Computed values

Q: What does vdW-DF-cx give for selenium replacing oxygen in 2H delafossite AgAlO₂ (sublattice concentration 1/16) (remark: doubtful: it includes the strain energy of another functional's geometry)?
A: The substitution energy is 5.42 eV.

Q: What does PET-OMat-S (machine-learned potential) give for phosphorus replacing sulfur (site 1 of 3) in Ti₄PdS₈ (C2/m) (sublattice concentration 1/16)?
A: The substitution energy is 1.25 eV.

Q: What does r2SCAN meta-GGA give for tungsten replacing niobium (site 1 of 2) in Ti₃Nb₂VN₆ (Pmm2) (sublattice concentration 1/8)?
A: The substitution energy is 1.19 eV.

Task: estimate the GGA-PBEsol result for In substituting for Al (next to 6 Ca and 3 Mg) in CaMgAl (P-62m) (1 in 9).
Answer: substitution energy -0.62 eV

Q: What does GGA-PBEsol give for Al substituting for Zn (site 2 of 2) in Hf2Zn3Ga (Fmmm) (1 in 18)?
A: The substitution energy is -0.27 eV.

Task: estimate the r2SCAN meta-GGA result for vanadium replacing zirconium in Zr₃Zn₃N (Fd3̄m) (sublattice concentration 1/12).
Answer: substitution energy 1.11 eV

Task: estimate the GGA-PBEsol result for gallium replacing cobalt (site 2 of 3) in Ti₆Co₅Cu (Immm) (sublattice concentration 1/10) (remark: doubtful: it relaxed to a cell whose proportions differ from the given one's by over 8%).
Answer: substitution energy 0.20 eV

Task: estimate the r2SCAN meta-GGA result for phosphorus replacing nitrogen in LaNiN (P4₂/mmc) (sublattice concentration 1/8).
Answer: substitution energy 1.06 eV

Task: estimate the MACE-MPA-0 (machine-learned potential) result for W substituting for Bi in La4BiAs2Se (P2/m) (1 in 4) (remark: doubtful).
Answer: substitution energy 5.98 eV

Q: What does r²SCAN+SOC give for Sn substituting for Al in HfCu2Al (P63/mmc) (1 in 8)?
A: The substitution energy is 0.54 eV.

Task: estimate the HSE06 hybrid DFT result for Sn substituting for Pb (next to 5 S and 1 Se) in Pb4S3Se (Cmmm) (1 in 16).
Answer: substitution energy 0.48 eV

Task: estimate the OFR2 result for cadmium replacing gold (site 1 of 3) in Y₄Au₃Al (Pmm2) (sublattice concentration 1/12) (remark: doubtful: it includes the strain energy of another functional's geometry).
Answer: substitution energy 1.19 eV